First-principles data

Na2U2VS6 in C2/m was studied in r2SCAN, where its formation energy equals -1.64 eV/atom.

CdTh(PO4)2 in P-1 was studied in r2SCAN, where its field gradient Vzz (Cd) equals -6.82 ×10²¹ V/m², its field gradient's asymmetry (Cd) equals 0.85, its field gradient Vzz (Th) equals -12.5 ×10²¹ V/m², its field gradient's asymmetry (Th) equals 0.83, its quadrupole coupling size (Th) equals 943 MHz and its highest NQR line (Th) equals 257 MHz.

Within r2SCAN, YNbNi2Sn2 in Pmn21 is found to have an electrons per atom (filled shells, Sn 5s) of 1.3, a band centre from the valence band top (filled shells, Sn 5s) of -7.61 eV, an electrons per atom (filled shells, Sn 5p) of 3.1 and a band centre from the valence band top (filled shells, Sn 5p) of -2.41 eV.

C11H9F2N5OS in P-1 was studied in r2SCAN+rVV10, where its mean Bader basin volume (C) equals 9.0 Å³, its mean Bader basin volume (H) equals 5.0 Å³, its mean Bader basin volume (O) equals 16.8 Å³, its mean Bader basin volume (N) equals 13.6 Å³, its mean Bader basin volume (S) equals 31.1 Å³ and its mean Bader basin volume (F) equals 15.3 Å³.

Within r2SCAN+rVV10, (C4H8O2S2)(C4H6O4) in P-1 is found to have an electron mass (at 14° from [10−1]) of 1.9 m_e, an electron mass (at 19° from [1−10]) of 2.5 m_e and an electron mass (at 14° from [111]) of 6.6 m_e.

Within r2SCAN, Mo3Fe2N in P4132 is found to have a states at the Fermi level per eV per atom of its element (Mo 4d) of 0.60, a states at the Fermi level per eV per atom of its element (Fe 3d) of 0.97 and a states at the Fermi level per eV per atom of its element (N 2p) of 0.081.

Within r2SCAN, ScCu2As2 in P-3m1 is found to have a states at the Fermi level per eV per atom of its element (Sc 3d) of 0.32, a states at the Fermi level per eV per atom of its element (Cu 3d) of 0.26, a states at the Fermi level per eV per atom of its element (As 4s) of 0.015 and a states at the Fermi level per eV per atom of its element (As 4p) of 0.51.

C18H13Cl2NO3 in P-1 was studied in r2SCAN+rVV10, where its field gradient Vzz (N) equals -8.15 ×10²¹ V/m², its field gradient's asymmetry (N) equals 0.01, its quadrupole coupling size (N) equals 4.03 MHz and its highest NQR line (N) equals 3.03 MHz.

Within r2SCAN+U, K2Fe4Cm2O11 in Cmmm is found to have an electrons per atom (filled shells, Cm 5f) of 7.1, a band centre from the Fermi level (filled shells, Cm 5f) of -1.50 eV, an electrons per atom (filled shells, O 2p) of 5.0 and a band centre from the Fermi level (filled shells, O 2p) of -3.00 eV.

Within r2SCAN, Sc5ZrRh6 in Cmmm is found to have a nearest neighbours (Sc–Rh) of 2.78 Å and a nearest neighbours (Zr–Rh) of 2.78 Å.

Mg2Ni3Sn in R-3m was studied in r2SCAN (remark: metallic, and in good metals electrons carry most of the heat), where its bulk over shear modulus equals 1.96, its longitudinal sound speed equals 5.56 km/s, its transverse sound speed equals 3.06 km/s, its mean sound speed equals 3.41 km/s, its Debye temperature equals 412 K and its minimum lattice thermal conductivity equals 1.1 W/(m K).

Within r2SCAN, Y2Mo2Si2C in C2/m is found to have a unscreened plasma energy of free electrons of 2.40 eV, a least unscreened plasma energy over polarisations of 2.06 eV, a lowest plasmon of 17.67 eV, a sunlight absorbed by an opaque piece of 48 %, a daylight through a 10 nm film of 23 % and a width of hyperbolic range of 0.00 eV.

MgPdZnGa2 in P21/m was studied in r2SCAN, where its density equals 6.62 g/cm³.

Within r2SCAN, Pd5Ga2Al in Pbam is found to have a states at the Fermi level per eV per atom of its element (Pd 4d) of 0.28, a states at the Fermi level per eV per atom of its element (Ga 4s) of 0.031, a states at the Fermi level per eV per atom of its element (Ga 4p) of 0.45 and a states at the Fermi level per eV per atom of its element (Al 3p) of 0.21.

BaScO(AsO4) in C2/c was studied in r2SCAN (remark: elastically unstable), where its elastic constant (C44) equals -20.7 GPa, its elastic constant (C55) equals 50.8 GPa, its elastic constant (C66) equals 28.5 GPa, its elastic constant (C15) equals 22.3 GPa, its elastic constant (C25) equals -4.7 GPa and its elastic constant (C35) equals -27.1 GPa.

Within r2SCAN, CaRh3Ge2 in P6/mmm is found to have an interband ε2 (3 eV) of 8.4 and an interband ε2 (5 eV) of 6.5.

Within r2SCAN, Hf2CrB6 in P6/mmm is found to have a mean Bader charge (Hf) of 1.70 e, a mean Bader charge (Cr) of 1.08 e and a mean Bader charge (B) of -0.75 e.

Mn2CrAl in P4/mmm was studied in r2SCAN, where its mean Bader charge (Mn) equals -0.23 e, its mean Bader charge (Cr) equals 0.17 e and its mean Bader charge (Al) equals 0.29 e.

Within r2SCAN+U, Ba3CoO5 in I4/mcm is found to have an electron density of states mass of 5.6 m_e, an effective density of conduction states at 300 K of 3.4e+20 per cm³, a distance to the next conduction band of its spin of 0.00 eV, a hole mass of 1.5 m_e, a hole density of states mass of 6.6 m_e and an effective density of valence states at 300 K of 4.3e+20 per cm³.

Within r2SCAN, NiPt3 in Imm2 is found to have a states at Fermi level with spin-orbit coupling of 0.96 per eV per atom and a cohesive energy with spin-orbit coupling of 5.02 eV/atom.

Hf2ZrSe6 in C2/m was studied in r2SCAN+rVV10, where its hole mass (at 19° from [10−1]) equals 2.2 m_e and its hole mass (across that direction) equals 0.26 m_e.

CrAl3 in I4/mmm was studied in r2SCAN, where its electrons per atom (filled shells, Cr 3d) equals 5.3, its band centre from the Fermi level (filled shells, Cr 3d) equals -1.84 eV, its electrons per atom (filled shells, Al 3p) equals 2.2 and its band centre from the Fermi level (filled shells, Al 3p) equals -4.08 eV.

Within r2SCAN, BiMg2VO6 in Pnma is found to have a bulk modulus of 87 GPa.

BaPd3Au2 in P6/mmm was studied in r2SCAN, where its volume equals 20.5 Å³/atom.